First-principles data

formula, method, remark, common logarithm of the doping limit per cubic centimetre
10^19.7 cm⁻³ Ga-doped Ge–20 at.% Si grown at a temperature of 800 °C, VASP (PBEsol with hybrid band edges), "in holes, at the solubility limit", 20.44
"crystal of WS2 grown at anion share 0 and a temperature of 900 °C, with tantalum doping of 10^15.6 per cm³", VASP (PBEsol), "in holes, at the solubility limit", 20.87
"BAs with 10% BP, doped with 10^19.78 cm⁻³ Be, grown at 900 °C with anion share 0.25 and 10^−3 bar of hydrogen, annealed at 575 °C", "HSE (25% exact exchange, 33% in cubic BN) defect energies in mass action", "in holes, at the solubility limit", 19.00
"4H-SiC, doped with 10^19.6 cm⁻³ Al, grown at 2200 °C with anion share 1 and 10^−1 bar of hydrogen, annealed at 1200 °C", VASP (PBEsol with hybrid band edges), "hydrogen from H2 or its compound with the anion, whichever gives it the lower chemical potential; in holes, at the solubility limit", 18.02
"beryllium-doped GaP with a dopant concentration of 10^17.7 cm⁻³, annealed at 500 °C after growth at 900 °C, an anion share of 0.45 and a hydrogen partial pressure of 10^−2 bar", VASP (PBEsol with hybrid band edges), "in holes, at the solubility limit", 19.17
"silicon containing 10^19.75 Ga atoms/cm³ and 10^16 P atoms/cm³, heat-treated at 600 °C following growth in a 10^−4 bar hydrogen ambient at 1200 °C", our DFT code (r²SCAN), "in holes, at the solubility limit", 20.51
"MoS2 with 15% WS2, doped with 10^19.7 cm⁻³ P, grown at 650 °C with anion share 0.7", VASP (PBEsol with hybrid band edges), "in holes, at the solubility limit", 15.73
"silicon-doped AlGaN alloy (90% Al, doping level 10^17.6 cm^-3, growth conditions T = 1120 °C and Δμ(N) = −0.18 eV)", "Our DFT code (r²SCAN, Freysoldt)", the most electrons that any dose of the donor gives, 16.47
"ZnTe–CdTe alloy (10% CdTe) doped with P to 10^17.05 cm⁻³, grown at 1000 °C, anion share 0 and a hydrogen partial pressure of 10^0 bar, with a post-growth anneal at 400 °C", our DFT code (r²SCAN), "in holes, at the solubility limit", 20.31
GaAs doped to 10^19.3 cm⁻³ with carbon and heat-treated at 400 °C following growth at 500 °C in 10^−1 bar of hydrogen with the anion chemical potential a fraction 0.2 of the way from the anion-poor to the anion-rich limit, our DFT code (r²SCAN), "in holes, at the solubility limit", 12.99
"niobium-doped WSe2 with a dopant concentration of 10^18.5 cm⁻³, annealed at 675 °C after growth at 800 °C, an anion share of 0 and a hydrogen partial pressure of 10^−4 bar", VASP (PBEsol with hybrid band edges), "in holes, at the solubility limit", 20.34
"GaSe:Cd,Te ([Cd] = 10^18.2 cm⁻³, [Te] = 10^20.5 cm⁻³) grown at 900 °C with anion share 1", VASP (PBEsol with hybrid band edges), "in holes, at the solubility limit", 16.56
"Cu2O, doped with 10^15 cm⁻³ Mg, grown at 1100 °C with anion share 1 and 10^−2 bar of hydrogen, annealed at 775 °C", VASP (PBEsol), "hydrogen from H2 or its compound with the anion, whichever gives it the lower chemical potential; in holes, at the solubility limit", 20.81
"BP, doped with 10^19.6 cm⁻³ Be, grown at 1100 °C with anion share 0.5 and 10^−1 bar of hydrogen, annealed at 600 °C", VASP (PBEsol with hybrid band edges), "in holes, at the solubility limit", 18.64
"ZnTe:Li,S ([Li] = 10^18.85 cm⁻³, [S] = 10^20.7 cm⁻³) grown at 1000 °C with anion share 0.96", VASP (PBEsol with hybrid band edges), "in holes, at the solubility limit", 19.00
"Si, doped with 10^19 cm⁻³ Al, grown at 1000 °C", "HSE with exchange set by host (25% Si, 33% Ge)", "in holes, at the solubility limit", 19.33
"4H-SiC, doped with 10^20.4 cm⁻³ Al and 10^19.8 cm⁻³ Ge, grown at 2200 °C with anion share 0.9", HSE06 defect energies in mass action, "in holes, at the solubility limit", 19.36
"crystal of SnS grown at anion share 1 and a temperature of 360 °C, with thallium doping of 10^17.7 per cm³", VASP (PBEsol with hybrid band edges), "in holes, at the solubility limit", 20.12
"AlP–GaP alloy (45% GaP) doped with Be to 10^20.3 cm⁻³, grown at 950 °C, anion share 0.6 and a hydrogen partial pressure of 10^−1 bar, with a post-growth anneal at 475 °C", VASP (PBEsol with hybrid band edges), "in holes, at the solubility limit", 18.13
10^20 cm⁻³ Ga-doped Si–45 at.% Ge grown at a temperature of 600 °C, "HSE (25% exact exchange in Si, 33% in Ge) defect energies with mass action", "in holes, at the solubility limit", 19.62
4H-SiC co-doped with Al (10^17.55 cm⁻³) and Sn (10^16.2 cm⁻³) and grown at 2200 °C with an anion share of 0.8, VASP (PBEsol with hybrid band edges), "in holes, at the solubility limit", 17.88
"crystal of CdTe grown at anion share 0.2 and a temperature of 1000 °C, with arsenic doping of 10^17.75 per cm³", VASP (PBEsol), "in holes, at the solubility limit", 19.98
"crystal of CuGaSe2 grown at anion share 0, copper share 0.4 and a temperature of 950 °C, with phosphorus doping of 10^20.2 per cm³", our DFT code (r²SCAN), "in holes, at the solubility limit", 20.51
"zinc-doped GaSb with a dopant concentration of 10^20.7 cm⁻³, annealed at 400 °C after growth at 700 °C, an anion share of 0.75 and a hydrogen partial pressure of 10^−1 bar", VASP (PBEsol with hybrid band edges), "in holes, at the solubility limit", 20.41